| formula | symmetry | functional | remark | net magnetization [Bohr magnetons per atom] |
|---|---|---|---|---|
| Pd2SmP2 | I4/mmm | r2SCAN | 4f moments left out | 0.00 |
| hexagonal Sn5Ti6 | - | LDA | - | 0.00 |
| Sn2Cu2ScK | R-3m | r2SCAN | - | 0.00 |
| LaThN2 | P4/mmm | r2SCAN | - | 0.00 |
| InPdHo | P-62m | r2SCAN | 4f moments left out | 0.00 |
| Zn2MoWC | P3m1 | r2SCAN | - | 0.00 |
| Cu3Au-type ZnPt3 | - | PBEsol | - | 0.00 |
| Ni11In2Te4 | Amm2 | r2SCAN+rVV10 | - | 0.00 |